DFT results

HSE06 ΔSCF on r2SCAN geometries predicts that an O atom (neighbours Ga at 1.82 Å (which has 4 O), Ga at 1.88 Å (5 O), In at 2.10 Å (6 O); 3.42 Å from the defect) at an O vacancy holding two H (charge 0; as two H on metals; the missing O was bonded to 3 In and 1 Ga; nearest metals In at 2.1 Å, Ga at 2.2 Å, In at 2.4 Å, In at 2.4 Å and Ga at 3.7 Å) in amorphous indium gallium zinc oxide with an atomic ratio of In:Ga:Zn = 3:2:1 (remark: not checked against measurements; a learned potential made the glass) has an O 1s core-level binding energy shift relative to the O average in the defect-free film of -0.89 eV.
PBEsol on HSE06 geometries gives a strontium dopant on a gallium site in beta-gallium oxide (charge +1, spin 1, on the Ga site with 6 O at a mean 2.00 Å, about Cs symmetry, nucleus: Ga with 4 O at 1.82 to 1.87 Å, 2.9 Å from the atom with the most spin, mean of 2 alike) (remark: a lower, rearranged state exists; the isotropic part lacks core polarization) an isotropic hf interaction constant a of ⁶⁹Ga of -19.0 MHz and a ⁶⁹Ga anisotropic hyperfine parameter b (A∥ = a + 2b) of -0.32 MHz.